Calculated properties

| Formula | System | Theory | Remark | ΔEB(Zn 2p) with respect to the pristine-film Zn average [eV] |
|---|---|---|---|---|
| amorphous InGaZnO₄ (a-InGaZnO₄) | Zn atom (neighbours O at 1.89, 1.94, 1.95 and 1.99 Å; nearest metal Zn at 2.90 Å; 2.52 Å from the defect) at interstitial H (charge +1; as a hydroxyl; nearest metals In at 2.4 Å, Zn at 2.5 Å, Zn at 2.6 Å, In at 2.6 Å and Ga at 2.7 Å) | HSE06 ΔSCF on r2SCAN geometries | not checked against measurements; a learned potential made the glass; without the cell's charged background, about 0.2 eV higher per unit of positive charge | 0.31 |